Simulation summary

Calculations on a random solid solution of ZnSn0.25Ge0.75P2 (I-42d) with HSE06 yield an E_g to the CB edge at the BZ-boundary k-point (0.5, 0.5, 0) of 1.95 eV and a band gap from the valence band maximum to the conduction band edge near k = (0, 0, 0.66) of 2.11 eV.
With HSE06, we obtain for a random solid solution of SiGe (Ge content 50%) (Fd-3m) an E_c(L) − E_VBM of 1.44 eV.
With HSE06, we obtain for a random solid solution of La0.1Y0.9NbO4 (C2/c) a band gap from the valence band maximum to the conduction band edge near k = (0.11, 0.01, 0.38) of 5.26 eV, a band gap from the valence band maximum to the conduction band edge near k = (0.01, 0, 0.31) of 5.35 eV, a band gap from the valence band maximum to the conduction band edge near k = (0.8, 0, −0.34) of 5.50 eV and a band gap from the valence band maximum to the conduction band edge near k = (0.24, 1, −0.33) of 5.64 eV.